First-principles data

- TiRe3S5Te3 (#156): DFT (LDA) density of electronic states g(E) within roughly 0.4 eV on either side of the Fermi level 0.754 states/eV per atom
- cubic perovskite BaNbO3 (Pm-3m): DFT-HSE06 density of electronic states g(E) within roughly 0.4 eV on either side of the Fermi level 0.212 states/eV per atom
- FeSn4 (#139): DFT-r2SCAN density of electronic states g(E) within roughly 0.4 eV on either side of the Fermi level 0.526 states/eV per atom, arithmetic mean of the Voigt and Reuss shear moduli 50.46 GPa, E_VRH 124.4 GPa, maximum phonon frequency at Γ (simulation cell) 226.2 cm^-1, ν_VRH 0.233, longitudinal sound velocity v_l (polycrystalline) 4.333 km/s
- V2Ru3Zn (#123): DFT-HSE06 density of electronic states g(E) within roughly 0.4 eV on either side of the Fermi level 0.419 states/eV per atom
- NiPt3Si8 (Pm-3m): vdW-DF2 density of electronic states g(E) within roughly 0.4 eV on either side of the Fermi level 0.367 states/eV per atom
- Ir3SnPb2 (R32): DFT-r2SCAN density of electronic states g(E) within roughly 0.4 eV on either side of the Fermi level 0.473 states/eV per atom, maximum phonon frequency at Γ (simulation cell) 183.6 cm^-1, energy of mixing ΔE_mix (reference states: IrSn and IrPb, both in space group P63/mmc) 1.890 meV per atom
- Co2Ge (Fm-3m): DFT-HSE06 density of electronic states g(E) within roughly 0.4 eV on either side of the Fermi level 0.626 states/eV per atom
- RbFeO3 (R-3m): DFT-r2SCAN density of electronic states g(E) within roughly 0.4 eV on either side of the Fermi level 0.364 states/eV per atom, maximum phonon frequency at Γ (simulation cell) 705.4 cm^-1
- Co2FeGa (#123): DFT-HSE06 density of electronic states g(E) within roughly 0.4 eV on either side of the Fermi level 0.346 states/eV per atom, spin polarization P close to the Fermi level -37.25 %, maximum local spin moment 3.200 μ_B
- Cu2CdGeTe2Se2 (#42): SG4 density of electronic states g(E) within roughly 0.4 eV on either side of the Fermi level 0.139 states/eV per atom
- Ag10PtAu (Fmmm), +3% biaxial strain in the (100) plane, other dimensions held: r²SCAN+SOC density of electronic states g(E) within roughly 0.4 eV on either side of the Fermi level 0.284 states/eV per atom
- RePtMo2S8 (P-6m2): rVV10 density of electronic states g(E) within roughly 0.4 eV on either side of the Fermi level 0.480 states/eV per atom, spin polarization P close to the Fermi level 8.72 %, arithmetic mean of the Voigt and Reuss shear moduli 21.72 GPa, E_VRH 56.79 GPa, elastic tensor component C11 125.2 GPa, elastic tensor component C12 64.82 GPa
- ordered Zr0.5Ti0.5 (#187), (1+1) SL: DFT-r2SCAN density of electronic states g(E) within roughly 0.4 eV on either side of the Fermi level 1.137 states/eV per atom, free-carrier plasma energy averaged over all directions 3.732 eV, ab-plane unscreened plasma frequency 3.831 eV, bare c-axis plasma frequency ω_p,c 3.527 eV, directionally averaged resistivity–mean free path product 14.04 10⁻¹⁶ Ω m², ρ_0λ within the basal plane 14.29 10⁻¹⁶ Ω m²
- Ga2Al4N5P (#156), +2.25% biaxial strain in (11-20), no Poisson relaxation: DFT-PBEsol density of electronic states g(E) within roughly 0.4 eV on either side of the Fermi level 0.073 states/eV per atom, strain-induced change in total energy 14.32 meV per atom, mean in-plane stress (negative in compression) 7.987 GPa
- ScTiB4 (#191), (1+1) SL: r²SCAN+D3(BJ)-ATM density of electronic states g(E) within roughly 0.4 eV on either side of the Fermi level 0.235 states/eV per atom, free-carrier plasma energy averaged over all directions 5.383 eV, ab-plane unscreened plasma frequency 5.478 eV, bare c-axis plasma frequency ω_p,c 5.186 eV, directionally averaged resistivity–mean free path product 11.11 10⁻¹⁶ Ω m², ρ_0λ within the basal plane 10.62 10⁻¹⁶ Ω m²
- Sc2ZrInO (#123): DFT (LDA) density of electronic states g(E) within roughly 0.4 eV on either side of the Fermi level 0.735 states/eV per atom
- PdCd2Ga (Fmmm), on the lattice of PdAu2Ga: HISS density of electronic states g(E) within roughly 0.4 eV on either side of the Fermi level 0.250 states/eV per atom
- hcp Ag (P63/mmc): r²SCAN+SOC density of electronic states g(E) within roughly 0.4 eV on either side of the Fermi level 0.273 states/eV per atom
- ZrScAg8 (P4/m): r²SCAN+SOC density of electronic states g(E) within roughly 0.4 eV on either side of the Fermi level 0.270 states/eV per atom, energy of mixing ΔE_mix (reference states: ZrAg4 and ScAg4, both in space group I4/m) -9.133 meV per atom
- Y4GaSi3 (#8): DFT-HSE06 density of electronic states g(E) within roughly 0.4 eV on either side of the Fermi level 0.455 states/eV per atom, arithmetic mean of the Voigt and Reuss shear moduli 67.99 GPa, E_VRH 162.3 GPa, maximum phonon frequency at Γ (simulation cell) 330.8 cm^-1, energy of mixing ΔE_mix (reference states: YGa and YSi, both in space group Cmcm) -12.25 meV per atom, ν_VRH 0.194
- SiSe2 (Pa-3): DFT-PBEsol density of electronic states g(E) within roughly 0.4 eV on either side of the Fermi level 0.413 states/eV per atom
- Ta3Ge2Sn (#156): DFT (LDA) density of electronic states g(E) within roughly 0.4 eV on either side of the Fermi level 0.724 states/eV per atom
- Pt2Pd2Zn (#12): r²SCAN+SOC density of electronic states g(E) within roughly 0.4 eV on either side of the Fermi level 0.896 states/eV per atom
- Sn7Ge4Si (#156): OFR2 density of electronic states g(E) within roughly 0.4 eV on either side of the Fermi level 0.109 states/eV per atom
- YRh2AlGa (Fmm2): DFT-HSE06 density of electronic states g(E) within roughly 0.4 eV on either side of the Fermi level 0.392 states/eV per atom, maximum phonon frequency at Γ (simulation cell) 364.0 cm^-1, energy of mixing ΔE_mix (reference states: YRh2Ga2 and YRh2Al2, both in space group I4/mmm) -5.632 meV per atom
- Mg2Y6Ga3Si (#107), -2.4% biaxial strain in (001), no Poisson relaxation: rev-vdW-DF2 density of electronic states g(E) within roughly 0.4 eV on either side of the Fermi level 0.649 states/eV per atom
- Nb3VNi4 (#107): DFT-HSE06 density of electronic states g(E) within roughly 0.4 eV on either side of the Fermi level 0.529 states/eV per atom, maximum phonon frequency at Γ (simulation cell) 277.3 cm^-1, energy of mixing ΔE_mix (reference states: NbNi and VNi, both in space group P4/nmm) 26.87 meV per atom
- Ag10CoNi (#139): PBEsol+SOC density of electronic states g(E) within roughly 0.4 eV on either side of the Fermi level 0.621 states/eV per atom, maximum local spin moment 1.735 μ_B, maximum absolute site-resolved orbital moment m_orb 0.155 μ_B
- NbTe3Se8 (#12): HSE06+D3(BJ) density of electronic states g(E) within roughly 0.4 eV on either side of the Fermi level 0.302 states/eV per atom
- Ga5AlN4Sb2 (P3m1): DFT-PBEsol (remark: doubtful) density of electronic states g(E) within roughly 0.4 eV on either side of the Fermi level 0.227 states/eV per atom
- CaNiRuGe2 (I-4m2): DFT-PBEsol density of electronic states g(E) within roughly 0.4 eV on either side of the Fermi level 0.445 states/eV per atom
- V5NbC2N4 (Amm2): optB86b-vdW density of electronic states g(E) within roughly 0.4 eV on either side of the Fermi level 0.367 states/eV per atom